PBEsol run on amorphous SiO2 with 4.1 OH per nm², band of the skeletal bend at N bonded to two C and Hf (mixed with the skeletal bend at Hf bonded to N and four O; one mode per cell) at the reacting site after the step O-H* + (O)2Hf(NEtMe)2* → (O)3Hf(NEtMe)* + HNEtMe (earlier: Hf(NEtMe)4 binds at O-H and loses NEtMe as HNEtMe, then the grafted group loses NEtMe as HNEtMe to another O-H), 1.5 nm² cell (remark: such values missed their lab check in r2SCAN+rVV10; one small patch, and a learned potential made the glass; the product may have lower forms) finished: harmonic wavenumber = 411 cm-1